Within DFT-r2SCAN, Pd12SnBi3 (P4/mmm) is found to have an interband part of Im ε(ω) at a photon energy of 3 eV of 11 and an interband part of Im ε(ω) at a photon energy of 5 eV of 7.2.
Within DFT-r2SCAN, SmIr2Si2 (#129) is found to have an interband part of Im ε(ω) at a photon energy of 3 eV of 11 and an interband part of Im ε(ω) at a photon energy of 5 eV of 9.1.
Within DFT-r2SCAN, Hf2ZrPd9 (P4/mmm) is found to have an interband part of Im ε(ω) at a photon energy of 0.5 eV of 2.3, an interband part of Im ε(ω) at a photon energy of 0.75 eV of 3.3, an interband part of Im ε(ω) at a photon energy of 1 eV of 9.2, an interband part of Im ε(ω) at a photon energy of 1.25 eV of 13, an interband part of Im ε(ω) at a photon energy of 1.5 eV of 16 and an interband part of Im ε(ω) at a photon energy of 2 eV of 32.
Within DFT-r2SCAN, CaPt2GeSi (P4/nmm) is found to have an interband part of Im ε(ω) at a photon energy of 3 eV of 7.0 and an interband part of Im ε(ω) at a photon energy of 5 eV of 6.7.
SrLa2Ag3 (#123) was studied in DFT-r2SCAN, where its interband part of Im ε(ω) at a photon energy of 3 eV equals 7.2 and its interband part of Im ε(ω) at a photon energy of 5 eV equals 5.6.
Within DFT-r2SCAN, Sr4AuN (#88) is found to have an interband part of Im ε(ω) at a photon energy of 0.5 eV of 33, an interband part of Im ε(ω) at a photon energy of 0.75 eV of 29, an interband part of Im ε(ω) at a photon energy of 1 eV of 23, an interband part of Im ε(ω) at a photon energy of 1.25 eV of 8.6, an interband part of Im ε(ω) at a photon energy of 1.5 eV of 7.1 and an interband part of Im ε(ω) at a photon energy of 2 eV of 5.7.
Within DFT-r2SCAN, PdPtGe2 (Pmn21) is found to have an interband part of Im ε(ω) at a photon energy of 3 eV of 15 and an interband part of Im ε(ω) at a photon energy of 5 eV of 10.
Within DFT-r2SCAN, Sr3RhGe3 (#63) is found to have an interband part of Im ε(ω) at a photon energy of 3 eV of 10 and an interband part of Im ε(ω) at a photon energy of 5 eV of 6.4.
BaNi4Sb2 (R-3m) was studied in DFT-r2SCAN, where its interband part of Im ε(ω) at a photon energy of 3 eV equals 7.1 and its interband part of Im ε(ω) at a photon energy of 5 eV equals 7.2.
Within DFT-r2SCAN, Rh2ZrAl (#123) is found to have an interband part of Im ε(ω) at a photon energy of 0.5 eV of 29, an interband part of Im ε(ω) at a photon energy of 0.75 eV of 25, an interband part of Im ε(ω) at a photon energy of 1 eV of 27, an interband part of Im ε(ω) at a photon energy of 1.25 eV of 22, an interband part of Im ε(ω) at a photon energy of 1.5 eV of 18 and an interband part of Im ε(ω) at a photon energy of 2 eV of 19.
Within DFT-r2SCAN, Ni4Zn3Al (P4/mmm) is found to have an interband part of Im ε(ω) at a photon energy of 0.5 eV of 42, an interband part of Im ε(ω) at a photon energy of 0.75 eV of 22, an interband part of Im ε(ω) at a photon energy of 1 eV of 17, an interband part of Im ε(ω) at a photon energy of 1.25 eV of 17, an interband part of Im ε(ω) at a photon energy of 1.5 eV of 16 and an interband part of Im ε(ω) at a photon energy of 2 eV of 12.
Within r2SCAN+rVV10, Ba2SrGeO (#123) is found to have an interband part of Im ε(ω) at a photon energy of 0.5 eV of 13, an interband part of Im ε(ω) at a photon energy of 0.75 eV of 11, an interband part of Im ε(ω) at a photon energy of 1 eV of 11, an interband part of Im ε(ω) at a photon energy of 1.25 eV of 11, an interband part of Im ε(ω) at a photon energy of 1.5 eV of 11 and an interband part of Im ε(ω) at a photon energy of 2 eV of 10.
SrAu6In4 (P-6) was studied in DFT-r2SCAN, where its interband part of Im ε(ω) at a photon energy of 3 eV equals 8.9 and its interband part of Im ε(ω) at a photon energy of 5 eV equals 3.7.
Within DFT-r2SCAN, Nb3RhIr2 (#123) is found to have an interband part of Im ε(ω) at a photon energy of 3 eV of 25 and an interband part of Im ε(ω) at a photon energy of 5 eV of 14.
Ti2S3 (#163) was studied in DFT-r2SCAN, where its interband part of Im ε(ω) at a photon energy of 3 eV equals 7.2 and its interband part of Im ε(ω) at a photon energy of 5 eV equals 8.2.
Within DFT-r2SCAN, Hf2Ni4GaAl (#164) is found to have an interband part of Im ε(ω) at a photon energy of 0.5 eV of 21, an interband part of Im ε(ω) at a photon energy of 0.75 eV of 27, an interband part of Im ε(ω) at a photon energy of 1 eV of 27, an interband part of Im ε(ω) at a photon energy of 1.25 eV of 20, an interband part of Im ε(ω) at a photon energy of 1.5 eV of 17 and an interband part of Im ε(ω) at a photon energy of 2 eV of 11.
Within r2SCAN+rVV10, La3SbI3 (#214) is found to have an interband part of Im ε(ω) at a photon energy of 0.5 eV of 49, an interband part of Im ε(ω) at a photon energy of 0.75 eV of 29, an interband part of Im ε(ω) at a photon energy of 1 eV of 13, an interband part of Im ε(ω) at a photon energy of 1.25 eV of 6.2, an interband part of Im ε(ω) at a photon energy of 1.5 eV of 3.8 and an interband part of Im ε(ω) at a photon energy of 2 eV of 3.5.
Zr2MnPd (#123) was studied in DFT-r2SCAN, where its interband part of Im ε(ω) at a photon energy of 3 eV equals 10 and its interband part of Im ε(ω) at a photon energy of 5 eV equals 9.5.
Within DFT-r2SCAN, Cu5Ga (#12) is found to have an interband part of Im ε(ω) at a photon energy of 0.5 eV of 53, an interband part of Im ε(ω) at a photon energy of 0.75 eV of 23, an interband part of Im ε(ω) at a photon energy of 1 eV of 9.0, an interband part of Im ε(ω) at a photon energy of 1.25 eV of 4.7, an interband part of Im ε(ω) at a photon energy of 1.5 eV of 3.2 and an interband part of Im ε(ω) at a photon energy of 2 eV of 3.1.
Within DFT-r2SCAN, YIrPdSi2 (#119) is found to have an interband part of Im ε(ω) at a photon energy of 3 eV of 8.5 and an interband part of Im ε(ω) at a photon energy of 5 eV of 7.6.
SrCa2Pd6PtB2 (R-3m) was studied in DFT-r2SCAN, where its interband part of Im ε(ω) at a photon energy of 0.5 eV equals 50, its interband part of Im ε(ω) at a photon energy of 0.75 eV equals 53, its interband part of Im ε(ω) at a photon energy of 1 eV equals 38, its interband part of Im ε(ω) at a photon energy of 1.25 eV equals 44, its interband part of Im ε(ω) at a photon energy of 1.5 eV equals 25 and its interband part of Im ε(ω) at a photon energy of 2 eV equals 17.
Within DFT-r2SCAN, VCo5 (#65) is found to have an interband part of Im ε(ω) at a photon energy of 3 eV of 29 and an interband part of Im ε(ω) at a photon energy of 5 eV of 5.3.
Within DFT-r2SCAN, MgGa6Al5 (#12) is found to have an interband part of Im ε(ω) at a photon energy of 0.5 eV of 219, an interband part of Im ε(ω) at a photon energy of 0.75 eV of 104, an interband part of Im ε(ω) at a photon energy of 1 eV of 82, an interband part of Im ε(ω) at a photon energy of 1.25 eV of 67, an interband part of Im ε(ω) at a photon energy of 1.5 eV of 41 and an interband part of Im ε(ω) at a photon energy of 2 eV of 18.
Within DFT-r2SCAN, Ni5Ga3 (Pbam) is found to have an interband part of Im ε(ω) at a photon energy of 0.5 eV of 56, an interband part of Im ε(ω) at a photon energy of 0.75 eV of 82, an interband part of Im ε(ω) at a photon energy of 1 eV of 64, an interband part of Im ε(ω) at a photon energy of 1.25 eV of 40, an interband part of Im ε(ω) at a photon energy of 1.5 eV of 27 and an interband part of Im ε(ω) at a photon energy of 2 eV of 17.